crystal, space group, case, experiment, functional, remark, result
TaNb2W3C5, "Cm, #8", -1% equibiaxial strain in (010), -, DFT-r2SCAN, -, a-axis length 5.365 Å; cell parameter along the b axis 9.470 Å; c 5.314 Å; volumetric mass density 12.83 g/cm³; mean nearest-neighbour (NN) spacing 2.120 Å; shortest C–X distance (X in the first shell) 2.057 Å
Ru2MoGe2Si4, "Cm, #8", -, -, r2SCAN+rVV10, -, DOS within ~0.2 eV of EF 0.326 states/eV per atom
Mg4Zn3O7, "R-3m, #166", +2.25% axial strain in the [0001] direction, -, DFT-PBEsol, -, a-axis length 2.988 Å; c 52.32 Å; volumetric mass density 4.991 g/cm³; mean nearest-neighbour (NN) spacing 2.118 Å; shortest O–X distance (X in the first shell) 2.107 Å; distance from O to its farthest first-shell neighbor 2.151 Å
AgCo3, Pmmm, -, -, DFT-PBEsol, -, DOS within ~0.2 eV of EF 1.120 states/eV per atom; ⟨vF⟩ 2.695 10⁵ m/s; near-EF spin polarization -72.36 %; G_VRH 71.91 GPa; VRH Young's modulus 190.3 GPa; largest local magnetic moment (spin contribution) 1.680 μ_B
YS, Fm-3m, on the lattice of YSe, -, PET-MAD-S 1.6 (machine-learned potential), without LO-TO splitting, top zone-centre optical mode 227 1/cm
CdInGaSe4, "I-4, #82", -1.5% equibiaxial strain in (110), -, GLLB-SC, -, electron effective mass m* 0.15 m0
WO3, Pm-3m, -, -, BLYP+U, -, lowest zone-centre optic mode frequency (negative when imaginary) -299.7 1/cm
cobalt metal, "Fm-3m, #225", -, "saturation moment per atom 1.7 μB (fcc, approximate value)", DFT-PBEsol, -, magnetic moment 1.62 μB/atom
Si3Ge2Sn, "P3m1, #156", +2.4% equibiaxial strain in (10-10), -, SevenNet-0 (machine-learned potential), -, mean atomic volume 24.1 Å³/atom
MgZn3O4, "I-42m, #121", -1.5% equibiaxial strain in (100), -, DFT-PBE, -, c 9.101 Å; volumetric mass density 4.832 g/cm³; mean nearest-neighbour (NN) spacing 1.986 Å; shortest O–X distance (X in the first shell) 1.978 Å; distance from O to its farthest first-shell neighbor 2.002 Å; out-of-plane strain normal to (100) 2.141 %
LaYAl2O6, P-3m1, -, -, MACE-MPA-0 (machine-learned potential), -, lowest zone-centre optic mode frequency (negative when imaginary) 98.59 1/cm
RuNiCl6, -, sheet, -, LDA (VWN), -, theoretical Eg^dir 0.424 eV
Na3AlCSe, "Ima2, #46", -, -, MACE-MPA-0 (machine-learned potential), -, lowest zone-centre optic mode frequency (negative when imaginary) -82.81 1/cm
Co8SiGe3, P-6m2, -, -, DFT-PBEsol, "doubtful: the average over energy may be far from the value at the Fermi level itself, and can even change the other way", DOS within ~0.4 eV of EF 1.196 states/eV per atom
Ba2SrTi3O9, "Amm2, #38", -, -, DFT-PBEsol, -, mean atomic volume 12.5 Å³/atom
CaRu2P2, I4/mmm, on the lattice of CaFe2P2, -, DFT-PBE, -, DOS within ~0.2 eV of EF 0.419 states/eV per atom
Na3Ba3BiP2, "P-6, #174", -, -, GLLB-SC, -, theoretical E_gap 1.63 eV
In2SbAs, "P-4m2, #115", -, -, r2SCAN+D3(BJ), -, mean atomic volume 31.3 Å³/atom
InAlO3, "Pm-3m, #221", constrained to the YAlO3 lattice, -, DFT-PBE, -, mean nearest-neighbour (NN) spacing 2.010 Å; mean In-site bond distance (CN = 12) 2.626 Å
Y2CrMnO6, "P21/c, #14", -, -, DFT-r2SCAN, -, largest local magnetic moment (spin contribution) 3.750 μ_B
PbSnO2, "I-4m2, #119", -, -, PBE+D3(BJ), -, E_f -1.25 eV per atom
HfV3Si4, "Pm, #6", -, -, DFT-PBE, -, E_f -0.45 eV per atom
cobaltous bromide, -, sheet, -, DFT-HSE06, -, magnetic moment 1.00 μB/atom
NaLiCl2, "P4/mmm, #123", -, -, WC, -, G_VRH 17.75 GPa; VRH Young's modulus 44.25 GPa; c11 51.67 GPa; c12 21.56 GPa; c13 13.89 GPa